ferroelectric orthorhombic hafnium oxide, Pd_i defect, in the energetically most favorable arrangement on its migration route by HSE06 hybrid DFT (remark: a rival form or path lies close; not checked against measurements) → lowest principal value of the elastic dipole (positive if it expands the crystal) (charge +2, Fermi level at the valence band top) 18.7 eV, middle principal value of the elastic dipole (positive if it expands the crystal) (charge +2, Fermi level at the valence band top) 20.8 eV, highest principal value of the elastic dipole (positive if it expands the crystal) (charge +2, Fermi level at the valence band top) 37.1 eV
4H-silicon carbide, Pt_i defect, most stable geometry for each charge state by HSE06 hybrid DFT (remark: not checked against measurements) → lowest principal value of the elastic dipole (positive if it expands the crystal) (charge +2, Fermi level at the valence band top) 21.7 eV, middle principal value of the elastic dipole (positive if it expands the crystal) (charge +2, Fermi level at the valence band top) 33.8 eV, highest principal value of the elastic dipole (positive if it expands the crystal) (charge +2, Fermi level at the valence band top) 35.2 eV
β-Si3N4 in P63/m, C on Si's site next to P on Si's site, in its lowest form at each charge by HSE06 hybrid DFT (remark: not checked against measurements) → lowest principal value of the elastic dipole (positive if it expands the crystal) (charge +1, Fermi level at the valence band top) -25.4 eV, middle principal value of the elastic dipole (positive if it expands the crystal) (charge +1, Fermi level at the valence band top) -14.3 eV, highest principal value of the elastic dipole (positive if it expands the crystal) (charge +1, Fermi level at the valence band top) 0.3 eV
β-Ga2O3 in C2/m, F on O's site next to a vacancy of O, in the lowest form on its migration path by r2SCAN meta-GGA (remark: the pair may not be bound; a rival form or path lies close; not checked against measurements) → lowest principal value of the elastic dipole (positive if it expands the crystal) (charge +3, Fermi level at the valence band top) 3.4 eV, middle principal value of the elastic dipole (positive if it expands the crystal) (charge +3, Fermi level at the valence band top) 8.9 eV, highest principal value of the elastic dipole (positive if it expands the crystal) (charge +3, Fermi level at the valence band top) 13.6 eV
HZO in Pc, H_i–Al_Zr, ordered phase of the alloy, minimum-energy defect configuration at each q by r2SCAN meta-GGA (remark: not checked against measurements) → lowest principal value of the elastic dipole (positive if it expands the crystal) (charge -2, Fermi level at the valence band top) -4.8 eV, middle principal value of the elastic dipole (positive if it expands the crystal) (charge -2, Fermi level at the valence band top) -2.2 eV, highest principal value of the elastic dipole (positive if it expands the crystal) (charge -2, Fermi level at the valence band top) 11.4 eV
α-alumina, C_i defect, in the energetically most favorable arrangement on its migration route by DFT (PBEsol) (remark: not checked against measurements) → lowest principal value of the elastic dipole (positive if it expands the crystal) (charge -2, Fermi level at the valence band top) 4.0 eV, middle principal value of the elastic dipole (positive if it expands the crystal) (charge -2, Fermi level at the valence band top) 30.6 eV, highest principal value of the elastic dipole (positive if it expands the crystal) (charge -2, Fermi level at the valence band top) 35.6 eV
alpha-MoSi2 in I4/mmm, Sb on Mo's site by DFT (PBEsol) (remark: not checked against measurements) → lowest principal value of the elastic dipole (positive if it expands the crystal) 17.1 eV, middle principal value of the elastic dipole (positive if it expands the crystal) 22.2 eV, highest principal value of the elastic dipole (positive if it expands the crystal) 22.2 eV
hexagonal close-packed ruthenium, V_Ru–Mg_Ru, in the energetically most favorable arrangement on its migration route by RPBE (remark: a rival form or path lies close; the same calculation in PBEsol missed its lab check) → lowest principal value of the elastic dipole (positive if it expands the crystal) -3.4 eV, middle principal value of the elastic dipole (positive if it expands the crystal) -2.4 eV, highest principal value of the elastic dipole (positive if it expands the crystal) 1.6 eV
carbon in Fd-3m, O_i defect, most stable geometry for each charge state by r2SCAN meta-GGA → lowest principal value of the elastic dipole (positive if it expands the crystal) (charge 0) 7.2 eV, middle principal value of the elastic dipole (positive if it expands the crystal) (charge 0) 10.4 eV, highest principal value of the elastic dipole (positive if it expands the crystal) (charge 0) 67.1 eV
FeSi-type cobalt monosilicide, Re_Co defect by DFT (PBEsol) (remark: not checked against measurements) → lowest principal value of the elastic dipole (positive if it expands the crystal) 12.1 eV, middle principal value of the elastic dipole (positive if it expands the crystal) 12.7 eV, highest principal value of the elastic dipole (positive if it expands the crystal) 12.7 eV
silicon-I, In_Si defect, most stable geometry for each charge state by DD-r2SCAN → lowest principal value of the elastic dipole (positive if it expands the crystal) (charge 0) 2.3 eV, middle principal value of the elastic dipole (positive if it expands the crystal) (charge 0) 9.8 eV, highest principal value of the elastic dipole (positive if it expands the crystal) (charge 0) 9.8 eV
wurtzite gallium nitride in P6_3mc, Se_N defect, most stable geometry for each charge state by r2SCAN meta-GGA (remark: not checked against measurements) → lowest principal value of the elastic dipole (positive if it expands the crystal) (charge +1, Fermi level at the valence band top) 18.9 eV, middle principal value of the elastic dipole (positive if it expands the crystal) (charge +1, Fermi level at the valence band top) 21.2 eV, highest principal value of the elastic dipole (positive if it expands the crystal) (charge +1, Fermi level at the valence band top) 21.2 eV
alpha-quartz silica, Tc_Si defect, most stable geometry for each charge state by r2SCAN meta-GGA (remark: the supercell may bias an open shell's anisotropy; not checked against measurements) → lowest principal value of the elastic dipole (positive if it expands the crystal) (charge +1, Fermi level at the valence band top) -1.0 eV, middle principal value of the elastic dipole (positive if it expands the crystal) (charge +1, Fermi level at the valence band top) 1.6 eV, highest principal value of the elastic dipole (positive if it expands the crystal) (charge +1, Fermi level at the valence band top) 3.1 eV
wurtzite aluminum nitride, Y_Al–O_N, most stable geometry for each charge state by HSE06 hybrid DFT (remark: not checked against measurements) → lowest principal value of the elastic dipole (positive if it expands the crystal) (charge -1, Fermi level at the valence band top) 15.1 eV, middle principal value of the elastic dipole (positive if it expands the crystal) (charge -1, Fermi level at the valence band top) 27.5 eV, highest principal value of the elastic dipole (positive if it expands the crystal) (charge -1, Fermi level at the valence band top) 28.7 eV
cubic indium oxide, Mg_In–F_O, most stable geometry for each charge state by HSE06 hybrid DFT (remark: the supercell may bias an open shell's anisotropy; not checked against measurements) → lowest principal value of the elastic dipole (positive if it expands the crystal) (charge +1, Fermi level at the valence band top) -2.3 eV, middle principal value of the elastic dipole (positive if it expands the crystal) (charge +1, Fermi level at the valence band top) -2.1 eV, highest principal value of the elastic dipole (positive if it expands the crystal) (charge +1, Fermi level at the valence band top) -0.4 eV
zinc-blende SiGe, F_i defect, ordered phase of the alloy, minimum-energy defect configuration at each q by HSE06 hybrid DFT (remark: the same atoms are lower as another defect; not checked against measurements) → lowest principal value of the elastic dipole (positive if it expands the crystal) (charge +1, Fermi level at the valence band top) 4.3 eV, middle principal value of the elastic dipole (positive if it expands the crystal) (charge +1, Fermi level at the valence band top) 4.3 eV, highest principal value of the elastic dipole (positive if it expands the crystal) (charge +1, Fermi level at the valence band top) 17.2 eV
InGaZnO4 in P2/m, Li on Zn's site next to Zn on Ga's site, with its cations ordered, in its lowest form at each charge by DD-r2SCAN (remark: not checked against measurements) → lowest principal value of the elastic dipole (positive if it expands the crystal) (charge 0) 1.7 eV, middle principal value of the elastic dipole (positive if it expands the crystal) (charge 0) 4.4 eV, highest principal value of the elastic dipole (positive if it expands the crystal) (charge 0) 12.9 eV
rhombohedral lanthanum aluminate in R-3c, V_La defect, most stable geometry for each charge state by DD-r2SCAN (remark: rough, as the host's stress is far from linear; the supercell may bias an open shell's anisotropy; not checked against measurements) → lowest principal value of the elastic dipole (positive if it expands the crystal) (charge -2, Fermi level at the valence band top) -6.3 eV, middle principal value of the elastic dipole (positive if it expands the crystal) (charge -2, Fermi level at the valence band top) 2.8 eV, highest principal value of the elastic dipole (positive if it expands the crystal) (charge -2, Fermi level at the valence band top) 4.9 eV
C54-titanium disilicide, Rh_Ti defect by DFT (PBEsol) (remark: not checked against measurements) → lowest principal value of the elastic dipole (positive if it expands the crystal) -5.4 eV, middle principal value of the elastic dipole (positive if it expands the crystal) -3.6 eV, highest principal value of the elastic dipole (positive if it expands the crystal) -2.7 eV
monoclinic ZrO2 in P21/c, Mg on Zr's site next to a vacancy of O, in its lowest form at each charge by HSE06 hybrid DFT (remark: the supercell may bias an open shell's anisotropy; not checked against measurements) → lowest principal value of the elastic dipole (positive if it expands the crystal) (charge -1, Fermi level at the valence band top) -5.3 eV, middle principal value of the elastic dipole (positive if it expands the crystal) (charge -1, Fermi level at the valence band top) -5.0 eV, highest principal value of the elastic dipole (positive if it expands the crystal) (charge -1, Fermi level at the valence band top) 2.3 eV
alpha-titanium in P6_3/mmc, Si_Ti defect by DFT (PBEsol) (remark: this method missed its lab check) → lowest principal value of the elastic dipole (positive if it expands the crystal) -5.0 eV, middle principal value of the elastic dipole (positive if it expands the crystal) -4.8 eV, highest principal value of the elastic dipole (positive if it expands the crystal) -4.8 eV
MgO in Fm-3m, vacancy of Mg next to interstitial H, in its lowest form at each charge by HSEsol (remark: the supercell may bias an open shell's anisotropy; not checked against measurements) → lowest principal value of the elastic dipole (positive if it expands the crystal) (charge 0) -1.7 eV, middle principal value of the elastic dipole (positive if it expands the crystal) (charge 0) 3.4 eV, highest principal value of the elastic dipole (positive if it expands the crystal) (charge 0) 3.4 eV
cubic Y2O3 in Ia-3, F on O's site next to a vacancy of Y, in its lowest form at each charge by DD-r2SCAN (remark: not checked against measurements) → lowest principal value of the elastic dipole (positive if it expands the crystal) (charge -2, Fermi level at the valence band top) 5.6 eV, middle principal value of the elastic dipole (positive if it expands the crystal) (charge -2, Fermi level at the valence band top) 7.8 eV, highest principal value of the elastic dipole (positive if it expands the crystal) (charge -2, Fermi level at the valence band top) 17.3 eV
bcc niobium, B_i defect, in the energetically most favorable arrangement on its migration route by DFT (PBEsol) (remark: this method missed its lab check) → lowest principal value of the elastic dipole (positive if it expands the crystal) 9.6 eV, middle principal value of the elastic dipole (positive if it expands the crystal) 9.6 eV, highest principal value of the elastic dipole (positive if it expands the crystal) 17.6 eV